Computed values

Formula  Symmetry  Method  B$_0$ [GPa]
Zn$_5$SSe$_3$Te  No. 160  Stillinger-Weber (force field)  81